Calculated properties

We ran PBE0-D3(BJ) on the gas-phase reaction VMe4 → VMe3 + Me and found that its V-C internuclear distance to the outgoing ligand in the undissociated reactant is 2.007 Å, its overall Wiberg-Mayer bond order between the leaving ligand and the rest of the complex is 0.90, its relaxed force constant of the dissociating bond is 205 N/m, its atoms-in-molecules (AIM) charge on the leaving ligand in the reactant is -0.43 e and its electronic dissociation energy to unrelaxed fragments is 271 kJ mol⁻¹.